Simulation summary

## thermal ALD of Ni on Ni(111) with an Ni(iPr-dad)2 half-cycle followed by a N2O half-cycle, doses: 10 Pa for 2 s then 100 Pa for 10 s, with 5 s purges, iPr-dad: 1,4-diisopropyl-1,4-diazabutadiene
a mean-field microkinetic model on rev-vdW-DF2 (worse than guessing on published processes) results
remark: this model missed its lab check; may miss an oxide, with no Hubbard U; the model has no sink for the precursor's carbon, so any that stays limits growth; self-limited growth
net Ni growth per cycle (300 °C): 1.2 atoms/nm²
net Ni growth per cycle (400 °C): 1.6 atoms/nm²